Crystal  Case  Functional  Remark  Energy measured from the phase-separated perovskites 0.125 SrTiO3 + 0.875 SrHfO3 [meV per formula unit]
perovskite SrTiO3 with 7 Hf for Ti in 8 formula units  one quasi-random cell, stress-free  r²SCAN+rVV10  not checked against measurements  37.3